Simulation summary

1. zinc-blende carborundum, substitutional zirconium on the carbon site (ZrC), charge +2, Zr relaxed off the site, like an interstitial beside a vacancy: r²SCAN + T-matrix (remark: not checked against measurements; the defect's scattering is probably a little low; a charged defect's resonance can depend on the cell's size) frequency of the lowest phonon-scattering resonance, sharp or broad, determined from scattering phase shifts 5.0 THz